First-principles data

crystal; symmetry; case; functional; result
YCuOS; Pmm2; (001) biaxial strain, ε∥ = +2.4%, ε⊥ = 0; GGA-PBEsol; "⟨dNN⟩ 2.200 angstrom; distance from sulfur to the closest atom in its first coordination shell 2.377 angstrom; first-shell S bond distance (max.) 2.377 angstrom"
Al3Ti3C4; P3m1; in the unit cell of Hf3Ti3C4; GGA-PBEsol; "⟨dNN⟩ 2.093 angstrom; first-shell ⟨d⟩ at the Al site 2.157 angstrom"
NiAs-type CrSb; P63/mmc; +2% uniaxial strain along [11-20], other dimensions held; GGA-PBE; "⟨dNN⟩ 2.762 angstrom; distance from chromium to the closest atom in its first coordination shell 2.762 angstrom; first-shell Cr bond distance (max.) 2.941 angstrom"
Hf3MoN2; Amm2; +3.6% uniaxial strain along [001], other dimensions held; GGA-PBE; "⟨dNN⟩ 2.195 angstrom; distance from hafnium to the closest atom in its first coordination shell 2.201 angstrom; first-shell Hf bond distance (max.) 2.261 angstrom"
Al3PAs2; I-4m2; -2.25% strain along the [100] axis, no transverse cell relaxation; GGA-PBE; "⟨dNN⟩ 2.416 angstrom; distance from arsenic to the closest atom in its first coordination shell 2.443 angstrom; first-shell As bond distance (max.) 2.456 angstrom"
Nb2P5; Pnma; (001) biaxial strain, ε∥ = +1%, ε⊥ = 0; GGA-PBE; "⟨dNN⟩ 2.423 angstrom; distance from niobium to the closest atom in its first coordination shell 2.526 angstrom; first-shell Nb bond distance (max.) 3.025 angstrom"
VNbN2; P321; in the unit cell of TaNbN2; GGA-PBEsol; "⟨dNN⟩ 2.042 angstrom; first-shell ⟨d⟩ at the V site 2.122 angstrom"
HfSiSe; P4/nmm; in the unit cell of HfSiTe; PBE+D3(BJ); "⟨dNN⟩ 2.727 angstrom; mean distance between the selenium site and the 4 closest atoms 2.807 angstrom"
K4Ag2AsBi; Amm2; +3% biaxial strain in the (001) plane, other dimensions held; GGA-PBEsol; "⟨dNN⟩ 3.058 angstrom; distance from silver to the closest atom in its first coordination shell 2.524 angstrom; first-shell Ag bond distance (max.) 3.357 angstrom"
Fe2O3; R-3c; (0001) biaxial strain, ε∥ = -3%, ε⊥ = 0; GGA-PBEsol; "⟨dNN⟩ 1.838 angstrom; distance from oxygen to the closest atom in its first coordination shell 1.838 angstrom; first-shell O bond distance (max.) 1.919 angstrom"
K2HfF6; C2/c; (001) biaxial strain, ε∥ = +2%, ε⊥ = 0; GGA-PBEsol; "⟨dNN⟩ 2.211 angstrom; distance from hafnium to the closest atom in its first coordination shell 2.034 angstrom; first-shell Hf bond distance (max.) 2.200 angstrom"
LiAgGa2; Fm-3m; on the lattice of LiPdGa2; GGA-PBEsol; "⟨dNN⟩ 2.635 angstrom; mean distance between the silver site and the 8 closest atoms 2.635 angstrom"